fluorinated bixbyite In2O3(111), F areal density 10.1 × 10¹⁴ cm⁻², etch step HF(g) → F (on 1 In) + H (on 1 O) (HF splitting its H-F bond, starting over In and O), 1.78 nm² cell / RPBE//r2SCAN+rVV10 (remark: not checked against measurements; a higher saddle may lie on the way; the surface has many forms, and lower ones may exist) / activation barrier (from the adsorbed state): 0.67 eV / transition-state energy (relative to the separated reactants): 0.09 eV / reverse barrier: 0.04 eV
fluorinated monoclinic HfO2(-111) surface (18.3 F/nm²), surface F atom (bonded to Hf; 0.5 Å below the adsorbate-free surface's top heavy atom) beside intact adsorbed HNMe2, coverage 0.76 per nm² / r2SCAN ΔSCF on r2SCAN+rVV10 geometries (remark: its lab check passed, but had no case like this; the surface is metastable, as it has a lower form; a bond of the surface opens) / core-level F 1s binding energy (from the vacuum level of the adsorbate-free surface, calibrated to one measured line): 691.15 eV
Cu substituting for Ga near the a-Al2O3/a-InGa3Zn2O8 interface, 0.4 Å into the amorphous InGa3Zn2O8 from interface 1, at a site bonded to 4 O / HSE (remark: one site in one model; includes a wider rearrangement of the stack; not converged with the cell's size; its depth differs with its charge) / effective correlation energy U (charge +2): 1.14 eV / effective correlation energy U (charge +1): -0.93 eV
H2 adsorbed on Si-terminated IrSi(011) (axes b < a < c) precovered with 15.3 Si per nm², 1.57 nm² cell / rev-vdW-DF2 (remark: a stray imaginary mode, so a lower structure may lie near; the layer is metastable) / net Bader charge on the adsorbate: -0.01 e / work function change on adsorption: -0.01 eV / highest harmonic wavenumber of the adsorbate: 4257 cm-1
bare (110)-oriented tantalum surface, ordered monolayer of the phosphonic acid C6H7O3P (R-PO(OH)2 → RPO3H* + ½ H2, R = phenyl) / BEEF-vdW on rev-vdW-DF2 geometries (remark: not checked against measurements; a small difference, which magnifies errors; at one density or more, a ring has leant over, and binds through its carbons; at one density or more, a proton has passed between the heads, so the equation gives their average form) / reaction energy per added molecule (on going from 3.72 to 4.35 per nm², negative if favourable): 0.7 eV
reaction Rh(hfac)(CO)2* → Rh(CO)2* + hfac* on Rh(111) precovered with 11.4 Al per nm², 1.57 nm² cell, hfac: hexafluoroacetylacetonate / RPBE//rev-vdW-DF2 (remark: the layer has a lower arrangement that the search missed; the surface itself rearranges; the search may have missed a lower arrangement of the layer) / energy of the transition state relative to the gas-phase reactant: -2.87 eV
β-Si3N4(0001) slab capped with 6.0 NH2/nm² and 6.0 NH/nm², etch step (*N)2(*NH)SiCl + HCl(g) + H2O(g) → (*N)(*NH)SiCl2 + *NH + H2O(g) (HCl breaking the Si-N back bond (to *N), with H2O as the proton's relay), 1.50 nm² cell / RPBE//r2SCAN+rVV10 (remark: r2SCAN+rVV10 missed its lab check on barriers; a better way to the gas may need less; a higher saddle may lie on the way; a proton is already shared or passed in the adsorbed state) / overall barrier (largest rise from any state to a later one, desorption included): 3.55 eV
m-zirconium dioxide, aluminum–silicon defect pair (Al(Zr)–Si(Zr)), charge -1, C1 symmetry, local vibrational mode: the 3rd highest of 3 / r²SCAN (remark: may lie within the host's longitudinal optical band) / share of the mode's kinetic energy (on an O 1.65 Å from the defect's Si): 0.32 / share of the mode's kinetic energy (on an O 1.66 Å from the defect's Si, the higher in share of 2 such): 0.27 / share of the mode's kinetic energy (on the defect's Si): 0.18 / share of the mode's kinetic energy (on an O 1.66 Å from the defect's Si, the lower in share of 2 such): 0.15